Q: What does HSE06 ΔSCF on r2SCAN+rVV10 geometries give for a C atom (in a molecule with no bond to the surface; bonded to 3 H and C) of intact adsorbed butanal on α-cristobalite SiO2(101) with 2.4 OSiMe3 and 2.4 OH per nm² (coverage 0.61 per nm²) (remark: its lab check passed, but had no case like this; one of several forms of this termination; at best metastable, as a reacted form is lower)?
A: The E_B(C 1s) (adsorbate-free surface E_vac = 0, calibrated to one experimental line) is 290.14 eV.

Q: What does r2SCAN ΔSCF on r2SCAN+rVV10 geometries give for a C atom (in C5HF6O2; bonded to O and 2 C; one of 2 alike) of reacted hexafluoroacetylacetone (enol) (split into C5HF6O2 (on Hf) and H (on O)) on (001) facet of monoclinic-phase HfO2, fluorinated to 7.6 bridging F per nm² (adsorbed at an areal density of 0.95/nm²) (remark: its lab check passed, but had no case like this; one of several forms of this termination; the surface is metastable, as it has a lower form; other products may be lower; less sure, as electrons probably drifted into a level that the hole pulls down)?
A: The E_B(C 1s) (adsorbate-free surface E_vac = 0, calibrated to one experimental line) is 293.31 eV.